Simulation summary

[hybrid DFT (HSE06)] Tl2PtF6 (space group Fm-3m), on the lattice of Cs2PtF6: calculated bandgap energy = 4.55 eV
[r²SCAN+D3(BJ)] Al5P3Sb2 (space group R3m): E_f = -0.44 eV atom⁻¹